Ta (space group Im3̄m), diffusion of interstitial silver by DFT (r2SCAN) => Bader charge on Ag in the most stable configuration -1.23 e, magnetic moment of the silver atom in the minimum-energy configuration 0.0 μ_B, relaxation volume in the lowest-energy state 25.9 Å3, shortest Ag-Ta distance in the lowest-energy state 2.38 angstrom
W2C (space group P-31m), Ag migration by the vacancy mechanism, on W's site, paired with a vacancy of W by DFT (r2SCAN) => Bader charge on Ag at the saddle point -0.08 e, local magnetic moment on Ag in the transition state 0.0 μ_B, relaxation volume at the saddle point -1.2 Å3, d_min(Ag-C) at the TS 2.26 angstrom, d_min(Ag-W) at the TS 2.69 angstrom
Mo₂N (space group I4₁/amd), silver diffusion by exchange with a vacancy, on the Mo sublattice, in a pair with one Mo vacancy by DFT (r2SCAN) => Bader charge on Ag in the most stable configuration 0.01 e, magnetic moment of the silver atom in the minimum-energy configuration 0.0 μ_B, relaxation volume in the lowest-energy state 0.0 Å3, shortest Ag-N distance in the lowest-energy state 2.56 angstrom, shortest Ag-Mo distance in the lowest-energy state 2.73 angstrom
HfN (space group Fm3̄m), Ag_Hf center by DFT (r2SCAN) => Ag Bader charge 0.46 e, Ag magnetic moment 0.0 μ_B, relaxation volume 3.5 Å3, closest Ag-N contact 2.40 angstrom
CoSi2 (space group Fm-3m), Ag migration by the interstitial mechanism by DFT (r2SCAN) => Bader charge on Ag in the most stable configuration -0.82 e, magnetic moment of the silver atom in the minimum-energy configuration 0.0 μ_B, relaxation volume in the lowest-energy state 14.8 Å3, shortest Ag-Si distance in the lowest-energy state 2.50 angstrom, shortest Ag-Co distance in the lowest-energy state 2.61 angstrom
one silver atom on an unsupported, defect-free monolayer of 1H-MoS₂, at its final position after adsorption by r2SCAN+rVV10 => net Bader charge of Ag 0.29 e, Hirshfeld spin population of Ag, N↑ − N↓ 0.41 μ_B, total spin moment M_tot 1 μ_B, shortest silver–sulfur distance 2.71 angstrom
Cu (space group Fm3̄m), substitutional Ag on the Cu site at the maximum of the generalized stacking fault energy (GSFE) curve for 1/2[11̄0] slip on the (110) plane by DFT (r2SCAN) => QTAIM charge of Ag in the site adjacent to the fault plane -0.14 e, d_min(Ag–X) at the site nearest the fault plane, X = any neighboring atom 2.433 angstrom, Q_Bader(Ag), far from the fault -0.17 e, Ag nearest-neighbour distance far from the fault plane 2.59 angstrom, defect relaxation volume away from the fault, in the bulk-like region 6.2 Å3
ZnO (space group P6₃mc), silver on a zinc site at an I1-type (0001) stacking fault, charge state -1 by DFT (r2SCAN) => QTAIM charge of Ag in the site adjacent to the fault plane 0.55 e, d_min(Ag–X) at the site nearest the fault plane, X = any neighboring atom 2.28 angstrom, Q_Bader(Ag), far from the fault 0.55 e, Ag nearest-neighbour distance far from the fault plane 2.282 angstrom
one Ag atom on free-standing monolayer 1H-WSe2 with two neighbouring Se vacancies in the upper face, where it lands from above by r2SCAN+rVV10 => net Bader charge of Ag 0.03 e, Hirshfeld spin population of Ag, N↑ − N↓ 0.08 μ_B, total spin moment M_tot 1 μ_B, shortest silver–tungsten distance 2.76 angstrom
TiC (space group Fm3̄m), diffusion of interstitial silver by DFT (r2SCAN) => Bader charge on Ag in the most stable configuration -0.38 e, magnetic moment of the silver atom in the minimum-energy configuration 0.0 μ_B, relaxation volume in the lowest-energy state 22.5 Å3, shortest Ag-C distance in the lowest-energy state 2.20 angstrom, shortest Ag-Ti distance in the lowest-energy state 2.40 angstrom
RuAl (space group Pm-3m), Ag migration by the vacancy mechanism, on Al's site, paired with a vacancy of Al by DFT (r2SCAN) (remark: a structure wasn't relaxed in its final electronic state) => Bader charge on Ag in the most stable configuration -0.24 e, magnetic moment of the silver atom in the minimum-energy configuration 0.01 μ_B, relaxation volume in the lowest-energy state 2.5 Å3, shortest Ag-Ru distance in the lowest-energy state 2.60 angstrom, shortest Ag-Al distance in the lowest-energy state 2.85 angstrom
additional silver atom in the amorphous W₂C matrix, relaxed from the largest voids, site-averaged by DFT (r2SCAN) (remark: a learned potential made the glass) => Bader effective charge of Ag at the easiest hop's saddle, positive for electron loss -0.25 e, Bader volume of Ag at the transition state of the easiest hop 15.6 Å3, local magnetic moment of Ag at the transition state of the lowest-barrier jump 0.0 μ_B, minimum Ag–neighbour separation at the saddle point of the most facile hop 2.29 angstrom